Computed values

WVC2 in Pmm2 was studied in r²SCAN, where its ΔE_f equals -0.16 eV atom⁻¹.
cubic ordered ZnTe₀.₂₅Se₀.₇₅ in P-43m, #215 was studied in MACE-MPA-0 (machine-learned potential), where its ΔE_f equals -0.64 eV atom⁻¹.
hexagonal InCoNi in P6₃/mmc, #194 was studied in PBEsol, where its ΔE_f equals 0.22 eV atom⁻¹.
Within SevenNet-l3i5 (machine-learned potential), tetragonal Nb₂Al₂Pb₃BaO₁₂ in I4mm, #107 is found to have a ΔE_f of -2.27 eV atom⁻¹.
Within r²SCAN, ThPd2H2 in P6/mmm is found to have a ΔE_f of -0.56 eV atom⁻¹.
Within PBE, orthorhombic ordered Hf₀.₅Zr₀.₅GeO₄ in Cmm2, #35 is found to have a ΔE_f of -2.43 eV atom⁻¹.
orthorhombic Cu₂NiCo in Pmm2, #25 was studied in PET-OMat-S (machine-learned potential), where its ΔE_f equals 0.10 eV atom⁻¹.
hexagonal Ni₇Si₄ in P-6m2, #187 was studied in rSCAN, where its ΔE_f equals -0.45 eV atom⁻¹.